First-principles data

Calculations on Ba₂Zn₂As₂O (I4/mmm) with MACE-MPA-0 (machine-learned potential) yield a single-crystal elastic constant C44 of 17.34 GPa, a Hill-averaged Poisson ratio of 0.260, a polycrystalline P-wave velocity of 3.179 km/s, a shear sound speed (polycrystalline) of 1.809 km/s and a Debye temperature from elastic constants of 208.8 K.
Calculations on Ga₆N₅As (P31m) with PET-OMat-S (machine-learned potential) yield a single-crystal elastic constant C44 of 72.93 GPa, a Hill-averaged Poisson ratio of 0.242, a Vickers hardness (empirical model) of 12.76 GPa, a polycrystalline P-wave velocity of 6.518 km/s, a shear sound speed (polycrystalline) of 3.802 km/s and a Debye temperature from elastic constants of 529.5 K.
With MACE-MPA-0 (machine-learned potential), we obtain for Ti₂Pt₂Ni₂InAl (P4̄m2) a single-crystal elastic constant C44 of 76.91 GPa, a Hill-averaged Poisson ratio of 0.372, a polycrystalline P-wave velocity of 4.647 km/s, a shear sound speed (polycrystalline) of 2.099 km/s and a Debye temperature from elastic constants of 286.2 K.
With GGA-PBEsol, we obtain for InAlBP3 (P3m1) a single-crystal elastic constant C44 of 38.38 GPa, a Hill-averaged Poisson ratio of 0.284, a Vickers hardness (empirical model) of 6.631 GPa, a polycrystalline P-wave velocity of 6.370 km/s, a shear sound speed (polycrystalline) of 3.496 km/s and a Debye temperature from elastic constants of 435.5 K.